Computed values

rev-vdW-DF2 gives the dissociation of adsorbed CH₃CH(CH₃)OH into adsorbed CH₃C(CH₃)OH and H on CH₂CHCH₂-precovered Ir(111) (2.9 CH₂CHCH₂ per nm²) (supercell area of 1.03 nm²) (remark: this method missed its lab check on clean surfaces' barriers; the layer rearranges into a higher form than its reference, and a lower one may exist) an activation energy (Ea) relative to the adsorbed reactant state of 1.08 eV, an ETS relative to the gas-phase reactant of 0.49 eV and a ΔETS relative to the clean surface (gas-phase reference for both) of 0.55 eV.